monoclinic HfO2 in P21/c, Si on Hf's site next to W on Hf's site, net spin 1 μB at charge -1 and 2 μB at charge -2, in a metastable form at charge -1 by DD-r2SCAN (remark: may be a broken-symmetry spin state; a lower electronic state was found; the host also self-traps holes; such values missed their lab check) -> PL band width W(0 K) for hole capture by the -2 state 0.49 eV
Si, substitutional Pt atom adjacent to Li in an interstitial position, spin-polarized, total moment 0 μB at charge state +1 and 1 μB at charge state 0 by DD-r2SCAN (remark: the spin is unsure; such values missed their lab check) -> emission linewidth at 0 K for electron capture by the +1 charge state 0.09 eV, PL band width W(0 K) for hole capture by the 0 state 0.10 eV
beta-Si3N4 in P63/m, O on N's site next to a vacancy of N, on the N site with 3 Si neighbours at a mean 1.73 Å and the N site with 3 Si neighbours at a mean 1.74 Å, net spin 0 μB at charge 0 and 1 μB at charge -1, in a metastable form at charge -1 by HSE06 (remark: such values missed their lab check) -> PL band width W(0 K) for hole capture by the -1 state 0.59 eV
AlN, Ir atom occupying an Al lattice site, spin-polarized, total moment 1 μB at charge state -3 and 0 μB at charge state -4 by HSE06 (remark: an unsure charge correction; such values missed their lab check) -> PL band width W(0 K) for hole capture by the -4 state 0.42 eV
4H-SiC, C-on-Si antisite defect adjacent to a Mg atom occupying a Si lattice site, one Si(h) and one Si(k) site, total magnetic moment 2 μB in charge state 0 and 1 μB in charge state -1, metastable configuration for charge -1 by HISS (remark: the spin is unsure; such values missed their lab check) -> emission linewidth at 0 K for electron capture by the 0 charge state 0.47 eV, PL band width W(0 K) for hole capture by the -1 state 0.40 eV
wurtzite GaN in P63mc, As on N's site next to F on N's site, net spin 1 μB at charge +1 and 0 μB at charge 0 by DD-r2SCAN (remark: one charge is never the lowest (negative U); such values missed their lab check) -> PL band width W(0 K) for hole capture by the 0 state 0.43 eV
sapphire (Al2O3), Re atom occupying an Al lattice site, spin-polarized, total moment 1 μB at charge state -3 and 0 μB at charge state -4 by DD-r2SCAN (remark: one charge is never the lowest (negative U); an unsure charge correction; such values missed their lab check) -> PL band width W(0 K) for hole capture by the -4 state 0.53 eV
diamond (C), substitutional O atom, spin-polarized, total moment 1 μB at charge state -1 and 0 μB at charge state -2 by DD-r2SCAN (remark: such values missed their lab check) -> PL band width W(0 K) for hole capture by the -2 state 0.13 eV
HfZrO4 in #7, C atom occupying an O lattice site adjacent to H in an interstitial position, on the O sublattice with 2 Hf and 2 Zr neighbours, average bond length 2.19 Å, total magnetization 1 μB for q = 0 and 0 μB for q = -1, in a metastable structure at q = 0 by HISS (remark: one charge is never the lowest (negative U); the host also self-traps holes; such values missed their lab check) -> PL band width W(0 K) for hole capture by the -1 state 0.51 eV